Simulation summary

Calculations on spinel Ni2GeO4 with r2SCAN+rVV10 yield an energy of formation of -1.55 eV/atom. Calculations on TaN2F4 (P-1) with vdW-DF2 (remark: doubtful: the cell's symmetry or starting geometry may have kept it from a lower structure) yield an energy of formation of -2.22 eV/atom. With OFR2, we obtain for ZnAg3 (Pm-3m) an energy of formation of -0.02 eV/atom. Calculations on TiTaAl2 (Pmmm) with DFT-r2SCAN (remark: doubtful: it includes the strain energy of another functional's geometry) yield an energy of formation of -0.38 eV/atom.